DFT results

Calculations on Cl at the Σ5 (001) twist boundary in face-centred cubic Ir (optimal segregation site, A = 0.74 nm² per solute atom) with r²SCAN yield a shortest Cl–Ir interatomic distance involving the solute of 2.23 Å, a Cl solute charge from Bader analysis of -0.35 e and a Voronoi polyhedral volume of the Cl solute atom of 16.1 Å^3.
Calculations on interfacial Cl in the Ir(111)/Al$_2$O$_3$(0001) coincidence interface (alpha polymorph of Al$_2$O$_3$, Al-terminated) (most stable site, solute coverage 1 atom per 0.77 nm², 3:1 coincidence cell, 30° rotation, Al$_2$O$_3$ strained -1.1% and -1.1%) with r²SCAN (remark: an idealized interface, with no sites tried inside the Al2O3) yield a shortest Cl–Ir interatomic distance involving the solute of 2.28 Å, a shortest Cl–O interatomic distance involving the solute of 2.53 Å, a shortest Cl–Al interatomic distance involving the solute of 2.79 Å, a Cl solute charge from Bader analysis of -0.39 e and a Voronoi polyhedral volume of the Cl solute atom of 15.6 Å^3.